## AgI in P3̄m1
r2SCAN+D4 results
ρ: 5.99 g/cm³
measured: AgI (phase not stated): density 5.68 g/cm³ (298 K)

## Rb3LiSb4O12 in P3
DFT (r2SCAN) results
ρ: 4.73 g/cm³
crystal binding energy relative to isolated atoms: 4.16 eV per atom

## SiIF5 in P1
r2SCAN+D4 results
ρ: 3.06 g/cm³
energy relative to competing phases: 131 meV/atom

## MnVO₄ in Imma
r2SCAN+U results
ρ: 4.46 g/cm³

## TlSiTe₂ in C2/m, no spin
DFT (r2SCAN) results
ρ: 5.63 g/cm³
crystal binding energy relative to isolated atoms: 3.02 eV per atom

## YCoGeH₂ in P6̄m2
r2SCAN+rVV10 results
ρ: 6.18 g/cm³
energy relative to competing phases: 139 meV/atom
crystal binding energy relative to isolated atoms: 4.07 eV per atom
density of states at the Fermi energy: 0.42 per eV per atom

## EuSeO3 in Pmn21
DFT (r2SCAN) results
ρ: 5.44 g/cm³
crystal binding energy relative to isolated atoms: 4.56 eV per atom

## LiAl2B6 in R-3m
DFT-PBE results
ρ: 2.77 g/cm³
energy relative to competing phases: 21 meV/atom
crystal binding energy relative to isolated atoms: 5.25 eV per atom
density of states at the Fermi energy: 0.17 per eV per atom